Simulation summary

At the HSE06 level, an H-decorated O vacancy near the Al2O3 interface on the In-terminated InP(001) surface (0.1 Å into the amorphous Al2O3 from interface 1, the upper cation-terminated (001) face of InP against Al2O3) (remark: one site in one model; the passivant doesn't stay bonded at the defect; a nearby site is lower; a lower state of another sort isn't counted; includes a wider rearrangement of the stack; this method missed its lab check) shows a Fermi level position above the InP VBM where the stable charge state changes between +3 and +1 of 0.95 eV.

According to r2SCAN, an O vacancy near the interface of HfO2 on In-terminated InP(001) (2.1 Å into the amorphous HfO2 from interface 1, the upper cation-terminated (001) face of InP against HfO2, at a site bonded to 3 Hf) (remark: one site in one model; one charge is only metastable; includes a wider rearrangement of the stack; the carrier is trapped on other atoms nearby; not converged with the cell's size; a lower structure may be missing; the same calculation in HSE06 missed its lab check) has a Fermi level position above the InP VBM where the stable charge state changes between +2 and 0 of 2.05 eV.